Calculated properties

Crystal & Space group & Case & Method & Remark & Result \\
\hline
AlInP2 & P-4m2 & Ce substitutional on Al (Ce_Al) & hybrid DFT (HSE06) & not checked against measurements & single stable charge state of the dopant 0.00 e \\
Li on Zr's site in amorphous ZrB2 & - & mean over sites & RPBE on r²SCAN geometries & not checked against measurements; a learned potential made the glass; sites were chosen for an easy hop of the host's atom & E_b(solute–V_Zr), neighbouring pair, positive for attraction 0.09 eV; energy barrier for hopping into an adjacent Zr vacancy 0.26 eV; Q − Q_self for the vacancy hop, with Zr as the self-diffusing atom (barrier difference less binding) -1.16 eV \\
W-site Ga in amorphous W50Si20N30 & - & arithmetic mean over sites & DFT (r2SCAN) & not checked against measurements; a learned potential made the glass; the glass settled further at some sites & substitution energy relative to bulk Ga and bulk W 0.98 eV \\
single nitrogen atom adsorbed on a suspended GaS monolayer & - & - & dielectric-dependent range-separated hybrid r²SCAN & the same atoms are lower as another defect; such values missed their lab check & (0/+) charge transition level above the VBM 0.83 eV; (0/+) charge transition level below the CBM 3.47 eV; position of the +1/0 defect transition level relative to E_vac -6.51 eV; (−/0) charge transition level above the VBM 2.77 eV; (−/0) charge transition level below the CBM 1.52 eV; position of the 0/-1 defect transition level relative to E_vac -4.57 eV \\
O_i in a-InGaZnO4 & - & site whose relaxed geometry at charge 0 is a peroxide anion, neighbors Ga at 1.95 and 2.16 Å for one O, Zn at 1.99 Å and Ga at 2.03 Å for its partner, E_F at the bottom of the conduction band, ½O2 as reference & HISS & a learned potential made the glass; not checked against measurements, and a related check on crystals missed; one site in one model; includes a lasting rearrangement of the glass & charged-state formation energy (q = -2) -1.67 eV \\
β-Si3N4 & P63/m & C on Si's site next to Hf on Si's site, net spin 1 μB at charge -1 and 0 μB at charge -2 & DFT (r2SCAN) & it has rearranged away from the named sites; such values missed their lab check & lattice relaxation energy in charge state -2, starting from the relaxed structure of charge state -1 1.65 eV \\
bare (110)-oriented tungsten surface & - & F atom (bonded to 2 W of the surface; one of 3 alike) of the adsorbed product of the step WF4* → WF3* + F* (earlier: WF6 dissociates at its bond to F, then the fragment gives F to the face), coverage = 0.88/nm2 & r²SCAN ΔSCF on r²SCAN+rVV10 geometries & not checked against measurements; the product may have lower forms & BE(F 1s) + Φ(adsorbate-free surface) − BE(F 1s, F bonded to W in WF6 gas) -4.06 eV; F 1s BE shift, initial-state part (adsorbate-free surface WF added, reference: F bonded to W in gas-phase WF6) -0.94 eV; electronic relaxation part of the work-function-corrected fluorine 1s XPS shift vs. F attached to W in WF6 vapour (Φ of the adsorbate-free surface added) -3.12 eV \\
gaseous InMe2(vinyl) & - & name: dimethyl(vinyl)indium & binary-encounter-Bethe (BEB) theory on Hartree-Fock orbitals with an ωB97M-V threshold & this method missed its lab check & peak total electron-impact ionisation cross-section 15.2 Å² \\
wurtzite gallium(III) nitride & - & N vacancy defect next to a P substitutional on N (Vac_N–P_N), charge +1, C1 symmetry, local vibrational mode: the 2nd highest of 3, in a phonon gap & PBEsol at r²SCAN's lattice & its lab check passed, but had no case like this & harmonic vibrational frequency 461 1/cm \\
4H-SiC(000-1), with one H on each top C atom, after adsorbing 6.1 HCl per nm² & - & removal of one surface atom as SiCl4(g), 0.98 nm² cell & r²SCAN+rVV10 & not checked against measurements; a rebuilt layer, which a real surface needn't reach; an upper bound; on the hexagonally stacked one of this polytype's two terraces & removal energy at the easiest site found, with any ligands taken from the surface 2.93 eV \\
hydroxylated α-Al2O3(0001) termination with 15.3 μ-OH/nm² & - & Al atom (bonded to 3 I, and to 3 O of the surface) of intact adsorbed AlI3, coverage = 0.73/nm2 & r²SCAN ΔSCF on r²SCAN+rVV10 geometries & its lab check passed, but had no case like this; its calibration, in a metal, may not carry over & Al 2p3/2 core ionization energy (relative to the vacuum level of the surface with no adsorbate, calibrated using one experimental peak) 78.82 eV \\
tungsten silicide (WSi2) & I4/mmm & Be diffusing by the vacancy mechanism, Si-site substitutional–vacancy pair, vacancy also on the Si site & DFT (r2SCAN) & not checked against measurements; activation energies built on it missed their lab check & migration barrier within the (001) plane 0.68 eV; upper bound on the barrier to 3D long-range migration, E_m 1.57 eV; maximum saddle-point energy of the dopant-moving jumps, with the lowest dopant–vacancy pair as zero 0.68 eV \\